Calculated properties

compound	symmetry	theory	maximum dynamically screened moment of a d shell in the paramagnetic state [μ_B]	largest instantaneous d-shell magnetic moment [μ_B]
CuF₆NiSr	C2	PBEsol+DMFT	1.929	1.947